[OFR2] Ni2RhCr (space group No. 123), Fe at the Cr position (Fe_Cr), 1 in 8: mean density of states in a window of roughly ±0.4 eV centred on E_F = 1.188 states/eV per atom, spin polarization near the Fermi level = 34.95 %, net magnetic moment of the simulation cell (spin only) = 16.78 μB, maximum site-projected spin moment = 3.004 μB
[GGA-PBEsol] Ti6HfCN6 (space group R3m), O substituting for N (site 6 of 6), 4.17% O: mean density of states in a window of roughly ±0.4 eV centred on E_F = 0.376 states/eV per atom
[rev-vdW-DF2] CoRuVSi3 (space group No. 160), neutral vanadium self-interstitial, 24-atom cell: mean density of states in a window of roughly ±0.4 eV centred on E_F = 0.498 states/eV per atom
[vdW-DF-cx] Ga2CrMn3 (space group No. 38): mean density of states in a window of roughly ±0.4 eV centred on E_F = 0.869 states/eV per atom
[r²SCAN] Ga2AgPd2Sc (space group No. 164), neutral Pd monovacancy (V_Pd), 36-atom cell: mean density of states in a window of roughly ±0.4 eV centred on E_F = 0.438 states/eV per atom
[r2SCAN+rVV10] IrNi6Cu (space group P4/mmm): mean density of states in a window of roughly ±0.4 eV centred on E_F = 1.018 states/eV per atom, spin polarization near the Fermi level = -49.91 %, maximum site-projected spin moment = 0.867 μB
[r²SCAN] Co6MoTi (space group No. 123), neutral Ti-on-Co antisite defect (Ti_Co) (next to 8 Co and 4 Ti), 32-atom cell: mean density of states in a window of roughly ±0.4 eV centred on E_F = 0.790 states/eV per atom
[AM05] ZnFeLa2C (space group No. 123): mean density of states in a window of roughly ±0.4 eV centred on E_F = 0.754 states/eV per atom
[r2SCAN+D3(BJ)] Hf2PSe2 (space group No. 166), Zr at the Hf position (Zr_Hf), 1 in 14: mean density of states in a window of roughly ±0.4 eV centred on E_F = 0.278 states/eV per atom
[r²SCAN] Al2CuCoIr2Ti2 (space group No. 115), neutral Cu-on-Al antisite defect (Cu_Al), 32-atom cell: mean density of states in a window of roughly ±0.4 eV centred on E_F = 0.473 states/eV per atom, spin polarization near the Fermi level = 30.35 %, net magnetic moment of the simulation cell (spin only) = 4.385 μB, maximum site-projected spin moment = 1.436 μB
[GGA-PBEsol] ZrTiAu6 (space group C2/m), neutral Au vacancy (next to 8 Au, 3 Ti and 1 Zr), 32-atom cell: mean density of states in a window of roughly ±0.4 eV centred on E_F = 0.650 states/eV per atom
[OFR2] Ca2Pd6Sb3 (space group P31m): mean density of states in a window of roughly ±0.4 eV centred on E_F = 0.389 states/eV per atom